According to r²SCAN+U, rhombohedral NiSnO3 (space group R-3, #148) has a density of 6.71 g/cm³ and an energy above competing phases of 52 meV/atom.
According to r²SCAN, hexagonal Zn4Al2O7 (space group P6_3/mmc, #194) has a density of 5.13 g/cm³, an energy above competing phases of 106 meV/atom and a cohesive energy of 4.74 eV/atom.
According to r²SCAN, trigonal Ti5Mn7 (space group P-3m1, #164) (no spin) has a density of 6.69 g/cm³, a cohesive energy of 3.82 eV/atom and a states at Fermi level of 1.212 per eV per atom.
According to r²SCAN, monoclinic Zn2Si2SbAs3 (space group C2, #5) has a density of 4.84 g/cm³, an energy above competing phases of 32 meV/atom and a cohesive energy of 3.12 eV/atom.
According to rev-vdW-DF2, 1T-RhTe2 (space group P-3m1) has a density of 8.20 g/cm³, an energy above competing phases of 27 meV/atom and a states at Fermi level of 0.56 per eV per atom. In experiments on it, the density is 8.26 g/cm³ (X-ray density).
At the r²SCAN level, orthorhombic Zr3SiO (space group Cmcm, #63) shows a density of 6.40 g/cm³, an energy above competing phases of 18 meV/atom, a cohesive energy of 6.56 eV/atom and a states at Fermi level of 0.32 per eV per atom.
At the r²SCAN level, Tl2O3 (space group R-3c) shows a density of 10.54 g/cm³, an energy above competing phases of 23 meV/atom, a cohesive energy of 3.30 eV/atom and a states at Fermi level of 0.04 per eV per atom. In experiments on Tl2O3 (Ia-3), the cohesive energy is 3.12 eV per atom (heats of formation). In experiments on Tl2O3 (bixbyite, Ia-3), the density is 10.37 g/cm³.
According to r²SCAN, Tb3Co2Ge3 (space group Cmcm) has a density of 8.79 g/cm³, an energy above competing phases of 13 meV/atom and a states at Fermi level of 0.32 per eV per atom.